r²SCAN predicts that the (100) surface plane of titanium vanadium molybdenum nitride (Ti<sub>2</sub>VMoN<sub>2</sub>) (Imm2) (4.0 Å film) has an average nearest-neighbor distance of 1.977 Å, a vertical distance between the film's topmost and bottommost nuclei of 2.569 Å and a minimum distance between any two atoms of 1.884 Å.

GGA-PBE predicts that the (11-20) surface of In5P4As (R3m) (8.5 Å film) has an average nearest-neighbor distance of 2.565 Å, a vertical distance between the film's topmost and bottommost nuclei of 7.210 Å and a minimum distance between any two atoms of 2.543 Å.

GGA-PBE gives a (11-20)-oriented film of titanium sulfide (TiS) (about 8 Å thick, with O for the outermost S) an average nearest-neighbor distance of 2.246 Å, a thickness between the outermost atoms of 5.896 Å and a d<sub>NN</sub> between a substituted site and the rest of the film of 1.995 Å.

GGA-PBE predicts that the (001) surface plane of niobium manganese silicide (Nb<sub>2</sub>MnSi<sub>6</sub>) (C222) (6.5 Å film) has an average nearest-neighbor distance of 2.490 Å, a vertical distance between the film's topmost and bottommost nuclei of 4.260 Å and a minimum distance between any two atoms of 2.458 Å.

GGA-PBE gives the (100) surface of Co2NiAl (I4/mmm) (3.6 Å film) an average nearest-neighbor distance of 2.385 Å, a vertical distance between the film's topmost and bottommost nuclei of 2.103 Å and a minimum distance between any two atoms of 2.331 Å.

GGA-PBEsol predicts that a (10-10) film of Ta2NbP3 (about 10 Å thick ({11-20} on the underlying hexagonal axes), with Mo for the outermost Ta) has an average nearest-neighbor distance of 2.452 Å, a thickness between the outermost atoms of 8.174 Å and a d<sub>NN</sub> between a substituted site and the rest of the film of 2.370 Å.

GGA-PBE gives the (100) surface of BiSi2NbO8 (I-4m2) (3.4 Å film) an average nearest-neighbor distance of 1.719 Å, a vertical distance between the film's topmost and bottommost nuclei of 2.596 Å and a minimum distance between any two atoms of 1.616 Å.

LDA gives the (010) surface plane of intermetallic CaSn (Cmcm) (22.6 Å film) an average nearest-neighbor distance of 3.032 Å, a vertical distance between the film's topmost and bottommost nuclei of 19.73 Å and a minimum distance between any two atoms of 2.879 Å.

PBE+D3(BJ) predicts that a freestanding sheet of CSSiZn (R3m) (3 layers) has an average nearest-neighbor distance of 1.955 Å, a thickness between the outermost atoms of 15.01 Å and a mean interlayer distance of 5.915 Å.

GGA-PBE predicts that a (11-20)-oriented film of calcium silicide (CaSi<sub>2</sub>) (about 8 Å thick, with Sr for the outermost Ca) has an average nearest-neighbor distance of 2.651 Å, a thickness between the outermost atoms of 6.517 Å and a d<sub>NN</sub> between a substituted site and the rest of the film of 3.293 Å.

GGA-PBEsol predicts that the (110) surface plane of scandium tantalum oxide (ScTaO<sub>4</sub>) (I4<sub>1</sub>md) (7.1 Å film) has an average nearest-neighbor distance of 1.919 Å, a vertical distance between the film's topmost and bottommost nuclei of 6.752 Å and a minimum distance between any two atoms of 1.843 Å.

PBE+D3(BJ) gives a sheet of 1T-VTe2 (P-3m1) (1 layer) an average nearest-neighbor distance of 2.682 Å, a thickness between the outermost atoms of 3.508 Å and a unit-cell parameter a of 3.514 Å.

GGA-PBEsol gives the (110) surface plane of intermetallic TiCo<sub>2</sub>Al<sub>2</sub> (I4mm) (4.0 Å film) an average nearest-neighbor distance of 2.372 Å, a vertical distance between the film's topmost and bottommost nuclei of 2.314 Å and a minimum distance between any two atoms of 2.313 Å.

GGA-PBEsol predicts that the (010) surface plane of tantalum vanadium carbide (Ta<sub>2</sub>VC<sub>3</sub>) (Immm) (10.9 Å film) has an average nearest-neighbor distance of 2.110 Å, a vertical distance between the film's topmost and bottommost nuclei of 8.820 Å and a minimum distance between any two atoms of 2.010 Å.

PBE+D3(BJ) gives a freestanding sheet of ClHfSb (P3m1) (1 layer) an average nearest-neighbor distance of 2.742 Å, a thickness between the outermost atoms of 4.175 Å and a unit-cell parameter a of 3.257 Å.

GGA-PBEsol predicts that the (11-20) surface plane of h-MgO (P6<sub>3</sub>/mmc) (8.7 Å film) has an average nearest-neighbor distance of 1.990 Å, a vertical distance between the film's topmost and bottommost nuclei of 6.991 Å and a minimum distance between any two atoms of 1.971 Å.

GGA-PBEsol gives the (101) surface plane of BiBrO<sub>4</sub>Sc<sub>2</sub> (P4/mmm) (3.6 Å film) an average nearest-neighbor distance of 2.086 Å, a vertical distance between the film's topmost and bottommost nuclei of 2.376 Å and a minimum distance between any two atoms of 1.874 Å.

GGA-PBE gives a freestanding sheet of ordered SnS<sub>0.5</sub>Te<sub>0.25</sub>Se<sub>0.25</sub> an average nearest-neighbor distance of 2.691 Å, a thickness between the outermost atoms of 2.998 Å, a unit-cell parameter a of 6.109 Å, an average distance from Se to its 5 nearest neighbors of 2.981 Å and an average distance from Te to its 5 nearest neighbors of 3.042 Å.

GGA-PBEsol gives a (111)-oriented film of intermetallic HfIr<sub>3</sub> (about 9 Å thick, with V for the outermost Hf) an average nearest-neighbor distance of 2.606 Å, a thickness between the outermost atoms of 6.588 Å and a d<sub>NN</sub> between a substituted site and the rest of the film of 2.532 Å.

GGA-PBEsol gives the (11-20) surface plane of lanthanum silver zinc arsenide (LaAgZnAs<sub>2</sub>) (P3m1) (6.4 Å film) an average nearest-neighbor distance of 2.589 Å, a vertical distance between the film's topmost and bottommost nuclei of 4.718 Å and a minimum distance between any two atoms of 2.459 Å.

GGA-PBEsol predicts that the (100) surface plane of intermetallic Au<sub>2</sub>Cu<sub>2</sub>InSn (I4mm) (8.0 Å film) has an average nearest-neighbor distance of 2.640 Å, a vertical distance between the film's topmost and bottommost nuclei of 6.019 Å and a minimum distance between any two atoms of 2.522 Å.

GGA-PBEsol predicts that a (110)-oriented film of intermetallic Fe<sub>3</sub>Ni<sub>2</sub> (about 8 Å thick ({321} on the underlying cubic axes), with Mn for the outermost Fe) has an average nearest-neighbor distance of 2.359 Å, a thickness between the outermost atoms of 6.783 Å and a d<sub>NN</sub> between a substituted site and the rest of the film of 2.352 Å.

GGA-PBE gives the (11-20) surface plane of L11 CuNi (8.8 Å film) an average nearest-neighbor distance of 2.448 Å, a vertical distance between the film's topmost and bottommost nuclei of 7.524 Å and a minimum distance between any two atoms of 2.387 Å.

GGA-PBE gives the (111) surface of Ti3Sn (Pm-3m) (9.6 Å film) an average nearest-neighbor distance of 2.812 Å, a vertical distance between the film's topmost and bottommost nuclei of 7.795 Å and a minimum distance between any two atoms of 2.776 Å.